[PET-OMAD-S (machine-learned potential)] Ta₂V₃Mo [R3̄m]: isotropic aggregate VS = 2.288 km s⁻¹, θD from elastic constants = 310.4 K
[PET-OMat-S (machine-learned potential)] Cu₅AgSn₂Sb₂ [Pm]: isotropic aggregate VS = 1.392 km s⁻¹, θD from elastic constants = 178.6 K
[PET-OMat-S (machine-learned potential)] Ni8CuAu [C2/m]: isotropic aggregate VS = 2.603 km s⁻¹, θD from elastic constants = 383.8 K
[PET-OMAD-S (machine-learned potential)] Zr₈C₅N [Immm]: isotropic aggregate VS = 4.082 km s⁻¹, θD from elastic constants = 553.9 K
[SevenNet-0 (machine-learned potential)] SnPb₅O₈ [P2/m]: isotropic aggregate VS = 1.436 km s⁻¹, θD from elastic constants = 183.0 K
[PBEsol] Sc3AsSeS [Imm2]: isotropic aggregate VS = 3.479 km s⁻¹, θD from elastic constants = 432.2 K
[PET-OMat-S (machine-learned potential)] Pb₂Cd₂Sn₄Te₇S [Cm]: isotropic aggregate VS = 1.359 km s⁻¹, θD from elastic constants = 141.0 K
[PET-MAD-S 1.6 (machine-learned potential)] Ag₈AlGa₅ [Pm]: isotropic aggregate VS = 1.481 km s⁻¹, θD from elastic constants = 193.6 K
[PBEsol] Li6Be3Si2Ge [Imm2]: isotropic aggregate VS = 5.166 km s⁻¹, θD from elastic constants = 738.5 K
[HSE06] Lu₄SeS₃ [Pm3̄m]: isotropic aggregate VS = 2.074 km s⁻¹, θD from elastic constants = 254.6 K
[r²SCAN] Ta3NbN4O4 [C2]: isotropic aggregate VS = 3.001 km s⁻¹, θD from elastic constants = 425.6 K
[PET-OMat-S (machine-learned potential)] Mg₁₀Ag₁₂CdPb [C2/m]: isotropic aggregate VS = 1.769 km s⁻¹, θD from elastic constants = 221.5 K
[GFN1-xTB (tight binding)] Al4As3P [Pm-3m]: isotropic aggregate VS = 2.855 km s⁻¹, θD from elastic constants = 373.4 K
[PET-OMAD-S (machine-learned potential)] Nb4Cu8AlGa3 [I4/mmm]: isotropic aggregate VS = 2.313 km s⁻¹, θD from elastic constants = 324.0 K
[PET-OMat-S (machine-learned potential)] CsK3Na4Se2Te2 [I4mm]: isotropic aggregate VS = 1.743 km s⁻¹, θD from elastic constants = 177.9 K
[PET-OMat-S+D3(BJ) (machine-learned potential)] Rb₂Pt₄Se₃S₃ [P1]: isotropic aggregate VS = 1.494 km s⁻¹, θD from elastic constants = 170.2 K
[r²SCAN] Ti₂MoMn₃ [P4/mmm]: isotropic aggregate VS = 3.676 km s⁻¹, θD from elastic constants = 516.5 K
[PET-OMat-S (machine-learned potential)] CuIrPt₂Ni₄Al₈ [C2/m]: isotropic aggregate VS = 2.181 km s⁻¹, θD from elastic constants = 310.6 K
[SevenNet-l3i5 (machine-learned potential)] Mg₄Zr₄Pd₇Pt [Cm]: isotropic aggregate VS = 1.820 km s⁻¹, θD from elastic constants = 232.5 K
[PBEsol] Ce₂InGe₂ [P4/mbm]: isotropic aggregate VS = 2.410 km s⁻¹, θD from elastic constants = 278.8 K
[PET-MAD-S 1.6 (machine-learned potential)] Hg8S6TeSe [Cm]: isotropic aggregate VS = 1.288 km s⁻¹, θD from elastic constants = 143.3 K
[MACE-MPA-0 (machine-learned potential)] BaSrSn₃O₈ [Cm]: isotropic aggregate VS = 2.574 km s⁻¹, θD from elastic constants = 340.3 K
[PBEsol] Li2ZnSiSeSTe2 [P1]: isotropic aggregate VS = 1.932 km s⁻¹, θD from elastic constants = 223.8 K
[r²SCAN] Sc₆As₄TeS [C2/m]: isotropic aggregate VS = 3.534 km s⁻¹, θD from elastic constants = 423.1 K
[SevenNet-l3i5 (machine-learned potential)] Ba4HfZrO8 [Cmmm]: isotropic aggregate VS = 3.024 km s⁻¹, θD from elastic constants = 387.0 K
[PET-OMAD-S (machine-learned potential)] Pt₆AgAu₃Cu₄ [P1]: isotropic aggregate VS = 1.577 km s⁻¹, θD from elastic constants = 217.7 K
[EAM (force field)] Co₂NiPtCu₆ [Pm]: isotropic aggregate VS = 2.336 km s⁻¹, θD from elastic constants = 344.2 K
[PBEsol] Ga2Si2O7 [C2/m]: isotropic aggregate VS = 3.689 km s⁻¹, θD from elastic constants = 566.0 K
[PET-MAD-S 1.6 (machine-learned potential)] SrCaScAg₄Ge₃ [I2₁2₁2₁]: isotropic aggregate VS = 2.002 km s⁻¹, θD from elastic constants = 239.3 K
[PET-OMat-S (machine-learned potential)] CrFeCo₂ [C2/m]: isotropic aggregate VS = 3.614 km s⁻¹, θD from elastic constants = 523.0 K
[PBEsol] Mg₂ZrO₄ [C2/m]: isotropic aggregate VS = 3.966 km s⁻¹, θD from elastic constants = 563.5 K
[MACE-MPA-0 (machine-learned potential)] MgCdHg₈S₈Se₂ [C2]: isotropic aggregate VS = 1.472 km s⁻¹, θD from elastic constants = 163.7 K